{"formula": "ZrSi2/AlGaN2 (0001) interface", "xc": "r2SCAN", "energy per unit interface area [J m-2]": 0.95}
{"formula": "Mo2S3/ZnO (000-1) interface", "xc": "r2SCAN", "energy per unit interface area [J m-2]": 1.07}
{"formula": "AuGa2/InGaAs2 (001) interface", "xc": "r2SCAN", "energy per unit interface area [J m-2]": 0.49}
{"formula": "NiAl/In2AsP (001) interface", "xc": "r2SCAN", "energy per unit interface area [J m-2]": 1.18}
{"formula": "MnNi3/c-BN (001) interface", "xc": "r2SCAN", "energy per unit interface area [J m-2]": 4.34}
{"formula": "CoGa3/O-terminated diamond (110) interface", "xc": "r2SCAN", "energy per unit interface area [J m-2]": 0.14}
{"formula": "Zr2Rh/Si (111) interface", "xc": "r2SCAN", "energy per unit interface area [J m-2]": -0.49}
{"formula": "Cu2As/ZnO (0001) interface", "xc": "r2SCAN", "energy per unit interface area [J m-2]": 0.85}